Simulation summary

HISS predicts that a defect pair of a C-on-Si antisite and interstitial H (C(Si)–H(i)) in 4H-carborundum (on the hexagonal site of Si, net spin 0 μB at charge +1 and 1 μB at charge 0, in a metastable form at charge +1) has a configuration coordinate displacement ΔQ for the +1/0 transition of 0.61 amu^½ Å and a maximum ionic displacement between the +1 and 0 charge states of 0.06 angstrom.

HSE06 gives Hg on Hf's site in monoclinic HfO2 (P21/c) (net spin 0 μB at charge 0 and 1 μB at charge -1) a configuration coordinate displacement ΔQ for the 0/-1 transition of 6.10 amu^½ Å and a maximum ionic displacement between the 0 and -1 charge states of 0.89 angstrom.

DD-r2SCAN predicts that an Y atom occupying a Si lattice site (YSi) in beta-trisilicon tetranitride (P63/m, No. 176) (net spin 1 μB at charge 0 and 0 μB at charge -1) has a configuration coordinate displacement ΔQ for the 0/-1 transition of 1.13 amu^½ Å and a maximum ionic displacement between the 0 and -1 charge states of 0.11 angstrom.

HISS gives Pd on Si's site in diamond cubic Si (Fd-3m) (net spin 1 μB at charge +1 and 0 μB at charge 0) (remark: the spin is unsure) a configuration coordinate displacement ΔQ for the +1/0 transition of 2.79 amu^½ Å and a maximum ionic displacement between the +1 and 0 charge states of 0.18 angstrom.